Computed values

Compound, Symmetry, System, Method, Remark, Energy relative to the ordered Cm structure [meV atom⁻¹]
triclinic LiCdInTe2Se, P1, "50% unlike-species pairs, P1 ordering", HSE06, -, 25.25
triclinic Ge2Bi2Te5, P1, "44% unlike-species pairs, P1 ordering", LDA, doubtful: it includes the strain energy of another functional's geometry, -10.05
rhombohedral CaMgAg3AuIn2, R3m, "50% unlike-species pairs, R3m ordering", PBEsol, "doubtful: the cells may differ in a second way, such as a distortion that only some of them made, so their differences needn't come from the stated change", -9.107
monoclinic calcium zinc oxide (CaZn3O4), Cm, "46% unlike-species pairs, P1 ordering", PBEsol, doubtful: a label or description may not fit the structure that was computed, -21.24
orthorhombic Cu2HgGeSe3Te, Aem2, -, PBEsol, -, 1.398
triclinic Y4N2STeSe, P-1, "80% unlike-species pairs, P-1 ordering", r²SCAN, -, 1.409
BaAg2SiS3Se, Cmc21, -, vdW-DF-C09, doubtful: it includes the strain energy of another functional's geometry, -0.816
triclinic Sn3Ge3SeS3Te2, P1, "38% unlike-species pairs, P1 ordering", PBEsol, "doubtful: the cells may differ in a second way, such as a distortion that only some of them made, so their differences needn't come from the stated change", -1.410
Cu2CdSnSe3Te, Ama2, -, AM05, doubtful: it includes the strain energy of another functional's geometry, 4.818
monoclinic ordered MgYRh2Sn0.5Si1.5, C2/m, "46% unlike-species pairs, P-1 ordering", HISS, doubtful: it includes the strain energy of another functional's geometry, -6.537
triclinic barium strontium tin sulfide (Ba2Sr2SnS5), P1, "56% unlike-species pairs, P1 ordering", PBEsol, "doubtful: the cells may differ in a second way, such as a distortion that only some of them made, so their differences needn't come from the stated change", -8.952
triclinic RuIrNi3Al5 intermetallic, P-1, "33% unlike-species pairs, P-1 ordering", BEEF-vdW, doubtful: it includes the strain energy of another functional's geometry, 1.194
NaLi3O4, P-1, P-1 order with 44% unlike pairs, HSE06, doubtful: it includes the strain energy of another functional's geometry, -21.01
monoclinic gold zinc indium selenide (AuZnInSe3), Cm, "57% unlike-species pairs, P1 ordering", r²SCAN0, doubtful: it includes the strain energy of another functional's geometry, -18.87
orthorhombic LiCu2TaSeS3, Ima2, -, HSE06, -, 1.397
triclinic ordered SiS1.5Se0.5, P-1, "0% unlike-species pairs, P-1 ordering", rev-vdW-DF2, -, -2.007
triclinic Al2SSeTe, P1, "52% unlike-species pairs, P1 ordering", HSE06, doubtful: it includes the strain energy of another functional's geometry, -11.88
triclinic Co2NiIr2Al5 intermetallic, P-1, C2/m atomic arrangement, MACE-MPA-0 (machine-learned potential), -, 2.122
monoclinic ordered NaBa0.5Sr0.5BO3, C2/m, "60% unlike-species pairs, C2/m ordering", AM05, doubtful: it includes the strain energy of another functional's geometry, -1.672
triclinic BiSbS4, P1, "50% unlike-species pairs, P1 ordering", HSE06+D3, "doubtful: the cells may differ in a second way, such as a distortion that only some of them made, so their differences needn't come from the stated change", 0.642
triclinic ordered In0.2Al0.8As0.2P0.2Sb0.6, P1, "80% unlike-species pairs, P1 ordering", PBEsol, -, -0.670
orthorhombic BaNa2GeSSe3, Cmm2, -, HSE06, -, 1.415
triclinic zirconium tantalum platinum germanide (ZrTa3Pt2Ge4), P1, "44% unlike-species pairs, P1 ordering", PET-OMAD-S (machine-learned potential), -, -0.448
Ni2Pd2Au3In2, P-1, P-1 order with 43% unlike pairs, HSEsol+SOC, doubtful: it includes the strain energy of another functional's geometry, -21.58
monoclinic Pt3AgAu intermetallic, Cm, R3m atomic arrangement, N12, doubtful: it includes the strain energy of another functional's geometry, 11.09
monoclinic ordered Mg0.5Zn0.5S, Pm, -, PBEsol, -, 3.470
triclinic Sn2BiSbTe5, P1, "67% unlike-species pairs, P1 ordering", LDA, doubtful: it includes the strain energy of another functional's geometry, -0.854
Li2HgGeS3Se, P1, P1 order with 67% unlike pairs, SevenNet-0 (machine-learned potential), -, 2.353
triclinic MgAgInSe2S, P1, "56% unlike-species pairs, P1 ordering", HSE06, -, -13.89
Sr2BiSbO2S3, P-1, P-1 order with 80% unlike pairs, HSE06, -, -0.320
triclinic Co2PdPtNi5 intermetallic, P-1, "100% unlike-species pairs, P-1 ordering", HSE06, doubtful: it includes the strain energy of another functional's geometry, -5.564
monoclinic ordered GeSe0.25S0.75, Pm, "33% unlike-species pairs, Pm ordering", HSE06, doubtful: it includes the strain energy of another functional's geometry, 0.364